Calculated properties

Within MACE-MPA-0 (machine-learned potential), NaLiTaNbO6 (R3, rhombohedral) is found to have an elastic constant C44 of 20.21 GPa, a highest zone-centre vibration of the computed cell of 769.6 cm⁻¹, an energy of mixing from NaLiNb2O6 and NaLiTa2O6 in the R3 structure of -2.263 meV/atom, a Poisson's ratio (Hill average) of 0.291, a longitudinal speed of sound in a polycrystal of 4.811 km/s and a transverse speed of sound in a polycrystal of 2.612 km/s.

Mg3AlSi8 (magnesium aluminum silicide) (R-3m, rhombohedral) was studied in PET-OMat-S (machine-learned potential), where its elastic constant C44 equals 29.24 GPa, its highest zone-centre vibration of the computed cell equals 435.5 cm⁻¹, its Poisson's ratio (Hill average) equals 0.254, its longitudinal speed of sound in a polycrystal equals 6.871 km/s, its transverse speed of sound in a polycrystal equals 3.948 km/s and its elastic Debye temperature equals 488.1 K.